Simulation summary

The reaction [C6H6N]* + MoO2Cl2 → Cl* + [C6H6N]MoO2Cl at a full inhibitor layer of aniline (bound by aniline + OH* → C6H6N* + H2O; 3.4 per nm²), less one molecule per cell, on amorphous SiO₂ surface with an OH density of 4.1 nm⁻² (1.45 nm² periodic slab, gas held at 10 Pa) was studied in transition-state theory on optB88-vdW//r²SCAN+rVV10 (remark: not checked against measurements; one patch of a glass that a learned potential made; the slab has a lower form; with estimated vibrations), where its log10 of the site-normalised net rate (s⁻¹) at 250 °C, parallel reactions not considered equals -8.6, its log10 of the site-normalised net rate (s⁻¹) at 400 °C, parallel reactions not considered equals -6.8 and its log10 of the site-normalised net rate (s⁻¹) at 550 °C, parallel reactions not considered equals -5.5.